Simulation summary

HfSnO4, (010) film, about 7 Å thick ({100} on the underlying tetragonal axes) by GGA-PBEsol => lattice constant a 5.770 Å, lattice constant b 5.788 Å, mean distance to the nearest neighbour 1.999 Å, height between the outermost atoms 6.791 Å
HfTi₃O₈ (space group Immm) by r2SCAN meta-GGA => lattice constant a 6.054 Å, lattice constant b 6.560 Å, lattice constant c 6.609 Å, density 5.694 g/cm³, mean distance to the nearest neighbour 1.965 Å, mean distance from Hf to its 6 nearest neighbours 2.057 Å
LuNi₂Ge₂ (space group I4/mmm) by GGA-PBE => lattice constant a 4.031 Å, lattice constant c 9.770 Å, density 9.156 g/cm³, mean distance to the nearest neighbour 2.499 Å, shortest distance between two atoms 2.346 Å
B6P (space group R-3m), Se substituting for P, 1 in 4 by r2SCAN meta-GGA => lattice constant a 6.008 Å, lattice constant c 12.00 Å, mean distance from the doped site to its 3 nearest neighbours 1.966 Å, change in volume per atom 2.510 %
Ga₄Te₂SeS (space group P3m1) by PBE+D3(BJ) => lattice constant a 3.896 Å, lattice constant c 16.14 Å, density 5.050 g/cm³, mean distance to the nearest neighbour 2.497 Å, mean distance from Ga to its 4 nearest neighbours 2.525 Å
monoclinic ZrO2 (space group P21/c), N substituting for O (3-fold site), 1 in 16 by GGA-PBEsol => lattice constant a 5.150 Å, lattice constant b 5.224 Å, lattice constant c 5.282 Å, mean distance from the doped site to its 3 nearest neighbours 2.133 Å, change in volume per atom 0.337 %
CoPtSi₄ (space group R-3m), Fe atom occupying a Co lattice site, 1-in-4 replacement by GGA-PBE => lattice constant a 3.903 Å, lattice constant c 19.79 Å, mean distance from the doped site to its 8 nearest neighbours 2.329 Å, change in volume per atom 0.087 %
WSiC₂ (space group R3m), Ga atom occupying a Si lattice site, dopant: Ga, 14.3% by r2SCAN meta-GGA => lattice constant a 3.137 Å, lattice constant c 16.64 Å, mean distance from the doped site to its 4 nearest neighbours 2.065 Å, change in volume per atom 1.548 %